| Compound | Theory | Remark | Energy at the step's foot relative to the terrace [eV] |
|---|---|---|---|
| Ni/Mg(0001) (single adatom, B step, triangular microfacet) | GGA-PBEsol | the adatom is metastable, as it's lower once it enters or rearranges the surface | -0.958 |
| lone Pt adatom at a square-microfaceted A step on Os(0001) | RPBE | - | -1.153 |
| a single Sb adatom at a B step (with a triangular microfacet) of Pt(111) | GGA-PBEsol | - | -0.526 |
| Ta/Ir(111) (single adatom, B step, triangular microfacet) | GGA-PBEsol | - | -1.086 |